{"formula": "BaYbAsBr", "sg": "R3m", "xc": "r2SCAN+rVV10", "Im ε_inter at ħω = 3 eV": 3.8, "Im ε_inter at ħω = 5 eV": 5.6}
{"formula": "SrHgSn", "sg": "P63mc", "xc": "DFT (r2SCAN)", "Im ε_inter at ħω = 0.5 eV": 7.4, "Im ε_inter at ħω = 0.75 eV": 13, "Im ε_inter at ħω = 1 eV": 17, "Im ε_inter at ħω = 1.25 eV": 23, "Im ε_inter at ħω = 1.5 eV": 26, "Im ε_inter at ħω = 2 eV": 40}
{"formula": "Ba2CuAgAu6", "sg": "C2/m", "xc": "DFT (r2SCAN)", "Im ε_inter at ħω = 0.5 eV": 58, "Im ε_inter at ħω = 0.75 eV": 34, "Im ε_inter at ħω = 1 eV": 28, "Im ε_inter at ħω = 1.25 eV": 24, "Im ε_inter at ħω = 1.5 eV": 21, "Im ε_inter at ħω = 2 eV": 15}
{"formula": "CrRu3Si2", "sg": "P4/mmm", "xc": "DFT (r2SCAN)", "Im ε_inter at ħω = 0.5 eV": 36, "Im ε_inter at ħω = 0.75 eV": 19, "Im ε_inter at ħω = 1 eV": 17, "Im ε_inter at ħω = 1.25 eV": 18, "Im ε_inter at ħω = 1.5 eV": 19, "Im ε_inter at ħω = 2 eV": 27}
{"formula": "Zr4IrPd", "sg": "Cmmm", "xc": "DFT (r2SCAN)", "Im ε_inter at ħω = 3 eV": 15, "Im ε_inter at ħω = 5 eV": 13}
{"formula": "TlBa2CuO5", "sg": "P4/mmm", "xc": "DFT (r2SCAN)", "Im ε_inter at ħω = 3 eV": 2.0, "Im ε_inter at ħω = 5 eV": 2.3}
{"formula": "MgNiRuIn", "sg": "F-43m", "xc": "DFT (r2SCAN)", "Im ε_inter at ħω = 3 eV": 8.5, "Im ε_inter at ħω = 5 eV": 6.7}
{"formula": "Rh5Be7", "sg": "Immm", "xc": "DFT (r2SCAN)", "Im ε_inter at ħω = 0.5 eV": 52, "Im ε_inter at ħω = 0.75 eV": 35, "Im ε_inter at ħω = 1 eV": 24, "Im ε_inter at ħω = 1.25 eV": 20, "Im ε_inter at ħω = 1.5 eV": 18, "Im ε_inter at ħω = 2 eV": 19}
{"formula": "Hf3PdZn2", "sg": "P4mm", "xc": "DFT (r2SCAN)", "Im ε_inter at ħω = 0.5 eV": 32, "Im ε_inter at ħω = 0.75 eV": 41, "Im ε_inter at ħω = 1 eV": 32, "Im ε_inter at ħω = 1.25 eV": 23, "Im ε_inter at ħω = 1.5 eV": 25, "Im ε_inter at ħω = 2 eV": 23}
{"formula": "MgNiPd2", "sg": "P4/mmm", "xc": "DFT (r2SCAN)", "Im ε_inter at ħω = 0.5 eV": 73, "Im ε_inter at ħω = 0.75 eV": 89, "Im ε_inter at ħω = 1 eV": 56, "Im ε_inter at ħω = 1.25 eV": 41, "Im ε_inter at ħω = 1.5 eV": 34, "Im ε_inter at ħω = 2 eV": 16}
{"formula": "CaHfCu4Al2", "sg": "P-6m2", "xc": "DFT (r2SCAN)", "Im ε_inter at ħω = 3 eV": 12, "Im ε_inter at ħω = 5 eV": 7.1}
{"formula": "Ag3In3Ga8", "sg": "Immm", "xc": "DFT (r2SCAN)", "Im ε_inter at ħω = 3 eV": 9.7, "Im ε_inter at ħω = 5 eV": 2.7}